Simulation summary

Formula; Space group; Method; Mean interband ε2 from 800 to 2500 nm
La3Ir4Zn4; Immm; r2SCAN; 42
trigonal Zr-Rh-In compound ZrRh2In2; #164; r2SCAN; 23
tetragonal Zr-Ga compound ZrGa2; #141; r2SCAN; 36
Sc5TiRu6; Cmmm; r2SCAN; 9.3
tetragonal Sc-Ni-Al compound Sc5Ni4Al; #123; r2SCAN; 20
Sc4MgAgIn2; R-3m; r2SCAN; 30
Sr5Si7; P-62m; r2SCAN; 14
monoclinic Y-Au-Al compound YAu3Al3; #11; r2SCAN; 40
tetragonal CaMgNiGe2 (calcium magnesium nickel germanide); #119; r2SCAN; 21
tetragonal Sr2ZrPt7Ge3 (strontium zirconium platinum germanide); #119; r2SCAN; 31
orthorhombic Fe-Pt compound Fe3Pt; #47; r2SCAN; 31
monoclinic Sc2IrGe3 (scandium iridium germanide); #8; r2SCAN; 41